Calculated properties

- free-standing HfO2 slab (parent phase: tetragonal P42/nmc, orientation: (101), cation layers: 5), indexed on a 3.6 × 3.6 × 5.2 Å cell, with 4 × (O added as a peroxide) on each face per 45 Å² cell: r2SCAN on r2SCAN+rVV10 geometries (remark: not checked against measurements) total energy of the corresponding bulk phase relative to the bulk m-phase (P21/c) 147.5 meV per cation